Calculated properties

Task: estimate the DFT-PBE result for the neutral aluminum vacancy (site 1 of 3) in InGa2Al3N6 (Cm) (36-atom cell).
Answer: average outward relaxation of the first-neighbor shell around the defect 0.237 angstrom and largest host-atom relaxation distance 0.291 angstrom